Calculated properties

With r²SCAN+SOC, we obtain for YPt2B (P6222, #180) (r2SCAN-optimized geometry) an areal ballistic conductance for transport normal to the (0001) plane of 0.112 ×10¹⁵ S/m², an areal ballistic conductance for transport normal to the (10-10) plane of 0.0847 ×10¹⁵ S/m², an areal ballistic conductance for transport normal to the (11-20) plane of 0.0845 ×10¹⁵ S/m² and an areal ballistic conductance for transport normal to the (10-11) plane of 0.0963 ×10¹⁵ S/m².
With PBEsol, we obtain for titanium diphosphide (TiP2) (Pnma, #62) (crystal structure from r2SCAN, cell edges b, a, c in order of increasing length) an areal ballistic conductance for transport normal to the (001) plane of 0.142 ×10¹⁵ S/m², an areal ballistic conductance for transport normal to the (100) plane of 0.231 ×10¹⁵ S/m², an areal ballistic conductance for transport normal to the (010) plane of 0.225 ×10¹⁵ S/m², an areal ballistic conductance for transport normal to the (110) plane of 0.234 ×10¹⁵ S/m², an areal ballistic conductance for transport normal to the (101) plane of 0.211 ×10¹⁵ S/m² and an areal ballistic conductance for transport normal to the (011) plane of 0.216 ×10¹⁵ S/m².